the gas-phase reaction BMe2(NHtBu) → BMe2 + NHtBu / CCSD(T)//PBE0-D3(BJ) (remark: not checked against measurements) / reaction enthalpy for bond cleavage at 298 K 538.7 kJ/mol
amorphous In-Ga-Zn oxide (In:Ga:Zn = 1:1:2), O atom (bonded to 2 In, 1 Ga and 1 Zn; 3.02 Å from the defect) at an O vacancy holding one H (charge +1; as H on metal; the missing O was bonded to 1 In, 1 Ga and 2 Zn; nearest metals In at 2.0 Å, Zn at 2.3 Å, Zn at 2.4 Å, Ga at 2.7 Å and Zn at 3.5 Å) / DFT-r2SCAN (remark: such values missed their lab check; a learned potential made the glass; includes a lasting rearrangement of the glass) / C_Q(¹⁷O) -3.82 MHz / asymmetry parameter η of the electric field gradient tensor 0.43